First-principles data

Within LDA, the rhombohedral CaHgO2(11-20) surface [#166] (film thickness 7.1 Å) is found to have a VBM depth below vacuum of 4.79 eV.
Within r²SCAN, the orthorhombic Ba2MgP2(100) surface [#36] (film thickness 8.9 Å) is found to have a VBM depth below vacuum of 3.24 eV.
Within HISS, a sheet of ScBi2SbSe6 (remark: doubtful) is found to have a VBM depth below vacuum of 6.34 eV.
Within GGA-PBEsol, the (010) surface of Sr2InNbO6 [P21/c] (11.5 Å film) is found to have a VBM depth below vacuum of 5.80 eV.